Simulation summary

Calculations on Na6O2BrCl [Fm-3m] with PBEsol (remark: doubtful: the cell and its end members may not have kept one structure) yield a Na3OCl–Na3OBr mixing energy (Pm-3m endmembers as reference) of 0.988 meV atom⁻¹.